DFT results

- monoclinic Li₂AgPbCl₆ (C2/c): r2SCAN+rVV10 centre of gravity of the occupied Cl 3p states with respect to the top of the valence band -1.99 eV